Computed values

crystal, space group, system, expt., method, remark, result
Ga2TeSe, P63mc, -, -, DFT-LDA, doubtful, mean electron effective mass 0.08 electron masses
SrCo3Ni2Sn, P63/mmc, -, -, DFT (PBE), -, formation energy 0.0 eV per atom
TiMoSe3Te, -, nanosheet, -, DFT (PBEsol), -, mean distance to the nearest neighbour 2.553 Å; height between the outermost atoms 3.522 Å; lattice constant a 3.371 Å; lattice constant b 5.903 Å; mean distance from the Ti site to its 6 nearest neighbours 2.577 Å
ZrW5N6, P-31m, under uniaxial strain of +1% in the [1-100] direction, -, PW91, -, density of states within about 0.4 eV of the Fermi level 0.437 states/eV per atom
LiSnO3, P4mm, -, -, DFT (PBEsol), -, formation energy -1.3 eV per atom
Mo4S5Se3, Pm, -, -, PET-MAD-S 1.6+D3(BJ) (machine-learned potential), -, volume 19 Å³ per atom
cubic potassium bismuthide, Fm-3m, under uniaxial strain of +1% in the [110] direction, -, SevenNet-l3i5+D3(BJ) (machine-learned potential), -, lowest optical phonon at the zone centre (negative if imaginary) 62.77 cm⁻¹
Sc2AgCuCl8, P-4, -, -, PW91, -, theoretical smallest direct gap 2.207 eV
SrScCu10, P6/mmm, at 4 GPa, -, PBE+SOC, -, density of states within about 0.4 eV of the Fermi level 0.491 states/eV per atom
LaYTa2O8, P2, "+1.5% shear, axes [010] and [100]", -, HSE06@PBE, -, theoretical band gap 5.9 eV
silver tantalate, Pm-3m, (001)-plane biaxial strain: +3%, -, DFT (PBEsol), -, mean electron effective mass 0.32 electron masses
Mn3PtRu2Sb3, P3m1, -, -, PET-OMat-S (machine-learned potential), -, elastic constant C11 135.8 GPa; elastic constant C12 101.8 GPa; elastic constant C13 86.92 GPa; elastic constant C33 135.9 GPa; elastic constant C44 2.83 GPa
WTeSe, -, "sheet, +2.25% biaxial strain in its plane", -, Stillinger-Weber (force field), -, "energy relative to the unstrained cell 13.03 meV/atom; mean in-plane stress, positive in tension 2.625 N/m"
NiZnInBi, P3m1, (0001)-plane biaxial strain: +0.5%, -, DFT-LDA, -, volume 19 Å³ per atom
MoVTe4, -, nanosheet, -, DFT-LDA, -, density of states within about 0.2 eV of the Fermi level 0.677 states/eV per atom
Ga2AlAs3, P3m1, -, -, GW (G₀W₀@PBE), -, theoretical smallest direct gap 1.557 eV
Ag2Cu2OS, Cmm2, under uniaxial strain of -1% in the [100] direction, -, DFT (PBE), -, volume 19 Å³ per atom
HgZn2S3, P3m1, -, -, r2SCAN meta-GGA, -, hole mass (harmonic mean over directions) 0.453 m_e
HfSnSi2O8, I-4m2, -, -, DFT (PBE), -, formation energy -2.6 eV per atom
ScInSe3, I-4m2, (001)-plane biaxial strain: +3%, -, DFT (PBEsol), -, theoretical band gap 0.2 eV
HfTaVN3, P3m1, -, -, PET-OMat-S (machine-learned potential), -, formation energy -1.2 eV per atom
beta-bismuth fluoride, -, (001)-plane biaxial strain: -3%, -, DFT (PBE), -, "energy relative to the unstrained cell 10.79 meV/atom; mean in-plane stress, positive in tension -3.648 GPa"
Ge2Bi2STe4, Cm, -, -, PET-OMAD-S (machine-learned potential), -, volume 30 Å³ per atom
Mg3Cd5O8, P3m1, -, -, DFT (PBE), -, theoretical band gap 0.2 eV
GeSnSi4N8, P1, -, -, GFN1-xTB (tight binding), -, mean electron effective mass 0.77 electron masses
δ′-dititanium nitride, I41/amd, (001)-plane biaxial strain: -3%, -, optB88-vdW, doubtful: it includes the strain energy of another functional's geometry, energy relative to the unstrained cell 65.27 meV/atom
zinc(II) selenide, P63mc, at the lattice parameters of ZnS, "unstrained ZnSe (hexagonal, P63mc): band gap 2.79 eV", HSE03, -, theoretical smallest direct gap 3.087 eV
indium(I) iodide, -, "nanosheet, biaxially strained in plane by -1.6%", -, HSEsol, -, ionization potential 5.0 eV
HZO, P-4m2, (001)-plane biaxial strain: +1.6%, -, WC, -, mean electron effective mass 0.82 electron masses
HfNbO4, P-4m2, under uniaxial strain of -4.5% in the [100] direction, -, MACE-MPA-0 (machine-learned potential), -, volume 11 Å³ per atom
Cd2Zn3S4Se, R3m, -, -, r2SCAN meta-GGA, without LO-TO splitting, highest zone-center phonon frequency 338 cm⁻¹
EuCd2Ag3, Cmmm, at the lattice parameters of EuAg3Au2, -, LDA (VWN), -, theoretical band gap 0.0 eV